First-principles data

* amorphous InGaZnO4 (cooled at 270 K/ps), O atom (bonded to 2 Ga; 3.07 Å from the defect) at an O vacancy (charge 0; the missing O was bonded to 2 In and 1 Zn; nearest metals Zn at 1.7 Å, In at 1.8 Å, In at 2.3 Å, Ga at 3.2 Å and Ga at 3.2 Å): r2SCAN (remark: such values missed their lab check; a learned potential made the glass) oxygen-17 quadrupolar coupling C_Q 4.67 MHz, ηQ 0.81